First-principles data

Q: What does a collision-limit estimate on r²SCAN-D4//PBE0-D3(BJ) give for the gas-phase reaction SbEt → Sb + Et (remark: not checked against measurements)?
A: The log₁₀ of the upper-bound high-pressure-limit rate coefficient in s⁻¹ at 200 °C is -3.0, the log₁₀ of the upper-bound high-pressure-limit rate coefficient in s⁻¹ at 300 °C is 0.4 and the log₁₀ of the upper-bound high-pressure-limit rate coefficient in s⁻¹ at 400 °C is 2.8.

Task: estimate the a collision-limit estimate on r²SCAN-D4//PBE0-D3(BJ) result for the gas-phase reaction Ge(dmap)2 → Ge(dmap) + dmap (dmap: 1-dimethylamino-2-propoxo) (remark: not checked against measurements).
Answer: log₁₀ of the upper-bound high-pressure-limit rate coefficient in s⁻¹ at 200 °C -18.3, log₁₀ of the upper-bound high-pressure-limit rate coefficient in s⁻¹ at 300 °C -11.3 and log₁₀ of the upper-bound high-pressure-limit rate coefficient in s⁻¹ at 400 °C -6.4